We ran HSE06 on Ga_Hf near the a-HfO2/a-InGa3Zn2O8 interface (d = 0.8 Å from interface 2 into a-HfO2, local coordination 6 × O) (remark: one site in one model; shallow levels aren't counted) and found that its equilibrium trap charge state with E_F at E_v of a-InGa3Zn2O8 is 1 e and its thermodynamically stable charge state for E_F at the a-InGa3Zn2O8 CBM is -1 e.
We ran r2SCAN on Ga on Al's site near the interface of amorphous Al2O3 on amorphous InGa3Zn2O8 (0.3 Å into the amorphous Al2O3 from interface 2, at a site bonded to 4 O) (remark: one site in one model; shallow levels aren't counted) and found that its equilibrium trap charge state with E_F at E_v of a-InGa3Zn2O8 is 2 e and its thermodynamically stable charge state for E_F at the a-InGa3Zn2O8 CBM is 0.00 e.